When Hf on Si's site near the interface of monoclinic HfO2(001) on amorphous SiO2 (0.9 Å into the amorphous SiO2 from interface 2, at a site bonded to 4 O) is calculated with HISS (remark: one site in one model; one charge is only metastable; the same calculation in HSE06 missed its lab check), the CTL (-1/-2) relative to the m-HfO2 VBM is 7.04 eV.